Calculated properties

| compound | system | method | remark | surface-normal component of the infrared intensity per cell [km/mol] |
|---|---|---|---|---|
| α-cristobalite SiO2(101) with 4.9 single silanols per nm² | band of the symmetric Si-Cl stretch of Cl bonded to Si (mixed with the skeletal bend at Si bonded to C, two Cl and O; one mode per cell) at the reacting site after the step O-H* + Si(nPr)Cl3 → O-Si(nPr)Cl2* + HCl, 1.6 nm² cell | r²SCAN+rVV10 | not checked against measurements; the product may have lower forms | 6.7 |
| Si(100)-(2×1), with one OH and one H on each dimer, and every OH on the same side of the row | band of the Si-H stretch of SiH bonded to three Si (4 modes per cell), 1.2 nm² cell | rev-vdW-DF2 | not checked against measurements | 73 |
| AlN(0001), with OH on three in four of the top Al atoms and H2O on the rest | band of the O-H stretch of hydrogen-bonded OH2 bonded to Al (the 3rd highest in wavenumber of 6 such; one mode per cell), 1.0 nm² cell | rev-vdW-DF2 | not checked against measurements; the slab has an unscreened polarization field | 3.8 |
| β-Si3N4(0001) (NH2: 6.0 nm⁻², NH: 6.0 nm⁻²) | band of the rock of CH2 bonded to C and N (mixed with the rock of CH3 bonded to C; the higher in wavenumber of 2 such; one mode per cell) at the reacting site after the step N-H* + Hf(NEtMe)4 → N-Hf(NEtMe)3* + HNEtMe, 1.5 nm² surface cell | r²SCAN+rVV10 | not checked against measurements; the product may have lower forms | 0.4 |